Simulation summary

Compound  Space group  Case  Method  Remark  Result
Mo2Al  No. 164  -  PBEsol  -  bulk modulus B0 218 GPa
Lu2Ge2O7  C2/m  -  AM05  doubtful  mh* (harmonic average over directions) 2.815 m0
Cs2Rh2NiS4  No. 69  -  MACE-MPA-0 (machine-learned potential)  doubtful: it relaxed to a cell whose proportions differ from the given one's by over 8%; without LO-TO splitting  top zone-centre optical mode 355 1/cm
TaWMo2N4  No. 5  neutral missing molybdenum atom (v_Mo) (site 1 of 2), 24-atom cell, chemical potentials of the pure elements  PBEsol  -  defect formation energy -1.0 eV
Zr2MgTi5Ru4  Imma  far pair  HSE06  -  DOS within ~0.4 eV of EF 0.500 states/eV per atom
La2AsSe  No. 123  -  r2SCAN+SOC  -  DOS within ~0.4 eV of EF 0.380 states/eV per atom
UFe2Si2  No. 139  -  r2SCAN  -  net magnetization 0.3 Bohr magnetons per atom
FeGa5  I4/mcm  Al substituting for Fe, 1 in 8  PET-OMat-S (machine-learned potential)  -  energy of substitution 1.0 eV